| Compound | Case | Method | Remark | ⁶⁷Zn NMR quadrupolar coupling parameter C_Q [MHz] | Electric field gradient asymmetry parameter |
|---|---|---|---|---|---|
| InGaZnO$_4$ in a low-density amorphous state at 4.75 g/cm³ | Zn atom (neighbours O at 1.92, 2.00 and 2.08 Å; H at 1.67 Å; nearest metal Ga at 2.95 Å; 1.67 Å from the defect) at interstitial H (charge -1; as H on metal; nearest metals Zn at 1.7 Å, In at 2.1 Å, Zn at 2.9 Å, In at 2.9 Å and Ga at 3.3 Å) | HSE06 on r²SCAN geometries | such values missed their lab check; a learned potential made the glass; usually not the lowest form at this charge | 13.2 | 0.79 |